crystal  symmetry  case  method  remark  γ$_{surf}$ [J/m²]
YCrO3  Pnma  (100) surface, 11.0 Å film  PET-OMat-S (machine-learned potential)  not the ground state  1.48